DFT results

Compound  Case  Functional  Remark  Zinc-67 quadrupolar coupling C_Q [MHz]
amorphous oxide of In and Zn in the atomic ratio 2:1  Zn atom (bonded to 4 O at 1.94 to 2.00 Å), quenched structure 1, no defects  r2SCAN with semicore states  such values missed their lab check; a learned potential made the glass; the sign means little, as η is near 1  -19.3